{"formula": "(101)-oriented AgAu4Mn surface", "sg": "P4/mmm", "case": "9.4 Å thick", "xc": "BEEF-vdW", "remark": "not the ground state", "net magnetization [μB per atom]": 0.71}
{"formula": "(001)-oriented CoFe5Hf6 surface", "sg": "Immm", "case": "13.2 Å thick", "xc": "r2SCAN meta-GGA", "net magnetization [μB per atom]": 0.30}
{"formula": "B2Zr", "case": "(10-11)-oriented film, ~13 Å thick, outermost Zr replaced by Ta", "xc": "v2-sregTM", "electronic density of states near the Fermi level (within about 0.2 eV) [states/eV per atom]": 0.161}
{"formula": "AlCa5Mg4", "sg": "P4/mmm", "xc": "GGA-PBEsol", "electronic density of states near the Fermi level (within about 0.4 eV) [states/eV per atom]": 0.756}
{"formula": "ordered ZnS0.5Te0.5", "sg": "I-42d", "xc": "r2SCAN meta-GGA", "atomic volume [Å³/atom]": 23.5}
{"formula": "La4AgAu3Si4", "sg": "Imm2", "xc": "GGA-PBEsol", "theoretical electronic band gap [eV]": 0.00}
{"formula": "HfSSe3Ta", "sg": "P3m1", "xc": "optB88-vdW", "electronic density of states near the Fermi level (within about 0.4 eV) [states/eV per atom]": 0.369}
{"formula": "Mo2NbW", "sg": "Immm", "xc": "HSE06 hybrid DFT", "electronic density of states near the Fermi level (within about 0.2 eV) [states/eV per atom]": 0.348, "mean Fermi velocity ⟨vF⟩ [10⁵ m/s]": 8.800}
{"formula": "B7Mg", "sg": "Imma", "case": "substitutional Ge on the B site (GeB) (site 5 of 5), on 1 of 56 sublattice sites", "xc": "BEEF-vdW", "remark": "doubtful: it includes the strain energy of another functional's geometry", "substitution energy [eV]": 4.01}
{"formula": "CmCl3", "sg": "P63/m", "case": "(0001) surface, 6.2 Å film", "xc": "HISS", "net magnetization [μB per atom]": 1.75}
{"formula": "MgMnSi", "sg": "P4/nmm", "xc": "HSEsol", "remark": "doubtful: the result may owe much to the strain of another method's geometry", "net magnetization [μB per atom]": 1.07}
{"formula": "Ag3Au2Zn6", "case": "(001)-oriented film, with a thickness of about 10 Å, orientation given in the ordered crystal's own axes", "xc": "HSE06 hybrid DFT", "theoretical electronic band gap [eV]": 0.00}
{"formula": "AlCuTi4", "sg": "P4/mmm", "case": "neutral Ti-on-Cu antisite (TiCu), 24-atom supercell, referenced to the pure elements", "xc": "r2SCAN meta-GGA", "formation energy [eV]": 1.16}
{"formula": "Ni8Cu3", "sg": "C2/m", "case": "(100) surface, 7.5 Å film", "xc": "r2SCAN meta-GGA", "specific surface energy [J/m^2]": 2.54}
{"formula": "Fe2Co3Ni4", "sg": "C2/m", "case": "(100) surface, 10.0 Å film", "xc": "DFT-LDA", "net magnetization [μB per atom]": 1.43}
{"formula": "AsMgPSn", "sg": "I212121", "case": "substitutional In on the Sn site (InSn), on 1 of 8 sublattice sites", "xc": "r2SCAN meta-GGA", "theoretical maximum gap around the Fermi energy [eV]": 1.330, "theoretical occupied-unoccupied gap [eV]": 0.000}
{"formula": "GaPt2SbZr2", "sg": "I-42d", "xc": "HSE06 hybrid DFT", "remark": "doubtful: it includes the strain energy of another functional's geometry", "formation energy per atom [eV/atom]": -1.23}
{"formula": "(10-10)-oriented Co3FePd2 surface", "sg": "P-3m1", "case": "6.8 Å thick", "xc": "HSEsol", "electronic density of states near the Fermi level (within about 0.2 eV) [states/eV per atom]": 0.297, "spin polarisation of the electronic states near the Fermi level [%]": -32.89, "highest spin moment of any atom [μB]": 3.218}
{"formula": "Zr2FeSi2", "sg": "P4/mbm", "xc": "PBEsol+DMFT", "theoretical electronic band gap [eV]": 0.00}
{"formula": "AgAuK2Te4Zr", "sg": "C222", "xc": "SevenNet-l3i5 (machine-learned potential)", "atomic volume [Å³/atom]": 35.3}
{"formula": "Al3Cr", "case": "(0001)-oriented film, ~9 Å thick, outermost Al replaced by In", "xc": "PBEsol+SOC", "E_vac − EF [eV]": 3.97}
{"formula": "NaSrAs", "sg": "F-43m", "case": "(110) surface, 7.6 Å film", "xc": "optB88-vdW", "ionization energy [eV]": 3.75}
{"formula": "AlSbSe4", "sg": "C2/m", "xc": "HSE06+D3(BJ)", "electronic density of states near the Fermi level (within about 0.4 eV) [states/eV per atom]": 0.339}
{"formula": "LaBrI2", "sg": "P21/m", "xc": "HSE06 hybrid DFT", "theoretical maximum gap around the Fermi energy [eV]": 3.440, "theoretical occupied-unoccupied gap [eV]": 3.440}
{"formula": "(11-20)-oriented InPd2Ti surface", "sg": "P63/mmc", "case": "8.7 Å thick", "xc": "HSE06 hybrid DFT", "theoretical electronic band gap [eV]": 0.00}
{"formula": "Ti2Ni9Zn", "sg": "P4/mmm", "case": "neutral Ni vacancy (site 2 of 4), 48-atom cell", "xc": "r2SCAN meta-GGA", "electronic density of states near the Fermi level (within about 0.4 eV) [states/eV per atom]": 0.586, "spin polarisation of the electronic states near the Fermi level [%]": -39.49, "net spin magnetization integrated over the cell [μB]": 4.819, "highest spin moment of any atom [μB]": 0.491}
{"formula": "Ag8Au3", "case": "(100)-oriented film, approximately 9 Å thick, {510} in cubic notation, with copper replacing the outermost silver", "xc": "GGA-PBEsol", "average nearest-neighbor distance ⟨dNN⟩ [Å]": 2.725, "thickness t measured between outermost atomic centres [Å]": 7.426, "minimum distance d_min from a substitution site to any atom in the rest of the slab [Å]": 2.525}
{"formula": "Mg3O8V2", "sg": "Cmce", "case": "substitutional Cr on the Mg site (Cr_Mg) (site 1 of 2), on 1 of 6 sublattice sites", "xc": "GGA-PBEsol", "remark": "doubtful: differences from other cells or methods may come from unequal k-meshes, smearings or other settings", "highest spin moment of any atom [μB]": 2.683}
{"formula": "AgCu2PSe4", "sg": "I-42m", "case": "(100) surface, 8.6 Å film", "xc": "DFT-LDA", "ionization energy [eV]": 5.24}
{"formula": "InSe2", "case": "neutral vacancy on the In sublattice (VIn) in a sheet, 24-atom supercell", "xc": "GGA-PBEsol", "remark": "doubtful", "E_vac − EF [eV]": 5.34}
{"formula": "ordered Cd0.5Zn0.5S0.125Se0.875", "sg": "P3m1", "case": "neutral vacancy on the Se sublattice (VSe) (site 7 of 7), 48-atom supercell", "xc": "HSE06 hybrid DFT", "theoretical maximum gap around the Fermi energy [eV]": 1.741, "theoretical occupied-unoccupied gap [eV]": 1.741}
{"formula": "ordered In0.6Ga0.4P0.4As0.6", "sg": "Imm2", "case": "substitutional Sn on the Ga site (SnGa) (next to 4 As), on 1 of 6 sublattice sites", "xc": "HSE06 hybrid DFT", "theoretical maximum gap around the Fermi energy [eV]": 0.714, "theoretical occupied-unoccupied gap [eV]": 0.000}